{"formula": "GaAs", "case": "biaxial ε_∥ = -2%, (001) plane", "xc": "HSE06", "calculated VBM–CBM gap [eV]": 1.51, "measured": "unstrained GaAs (cubic, F-43m): band gap = 1.42 eV (direct)"}